DFT results

Crystal  Space group  Functional  Result
Li2ThAs2  P-3m1, No. 164  r2SCAN  formation energy from the elements -1.21 eV/atom
Mn2Si  I4/mmm  r2SCAN  free-carrier plasma energy without interband screening 1.89 eV; smallest principal value of unscreened ħω_p 1.80 eV; lowest bulk plasmon energy 19.87 eV; solar absorptance αs (opaque) 44 %; VLT (10 nm film) 20 %; hyperbolic bandwidth 0.00 eV
CuMnTeS  R3m, No. 160  r2SCAN  B0 59 GPa
Ti4Fe8GeSi3  R-3m, No. 166  r2SCAN  mean net atomic charge of Ti from Bader analysis 1.34 e; mean net atomic charge of Fe from Bader analysis -0.54 e; mean net atomic charge of Ge from Bader analysis -0.38 e; mean net atomic charge of Si from Bader analysis -0.21 e
Nb3Ru4Zn  I4/mmm, No. 139  r2SCAN  average Bader volume per Nb atom 12.8 Å^3; average Bader volume per Ru atom 17.8 Å^3; average Bader volume per Zn atom 11.4 Å^3
La2MnRh4Sb3  P-4m2  r2SCAN  formation energy from the elements -0.90 eV/atom
PuSb4O12  Im-3, No. 204  r2SCAN  magnitude of the spin contribution to the plutonium magnetic moment in the presence of SOC 3.68 μB; total spin moment M_spin with spin–orbit coupling (SOC) 3.87 μB per formula unit
Bi2CoPdO6  P21/c, No. 14  r2SCAN+U  shear modulus 53.0 GPa; elastic modulus 136 GPa; transverse contraction ratio 0.28; density 9.15 g/cm³; bulk modulus 102 GPa; universal anisotropy factor AU 0.51
Mg8Bi  I4/mmm  r2SCAN  DOS(EF) 0.39 per eV per atom
SrRh6Se8  R-3, No. 148  r2SCAN  ⟨ε2^inter⟩ (800–2500 nm) 22
Ti10AlSb5  I422, No. 97  r2SCAN  DOS at EF with SOC 0.89 per eV per atom
IrAl2  Cmcm, No. 63  r2SCAN  Drude plasma frequency 4.39 eV; rms Fermi velocity ⟨v_F²⟩^(1/2) 7.99 ×10⁵ m/s; λ × ρ0 21.1 ×10⁻¹⁶ Ω m²; lowest plasma frequency ωp 2.36 eV; ωp,max 6.82 eV; best-axis ρλ 9.15 ×10⁻¹⁶ Ω m²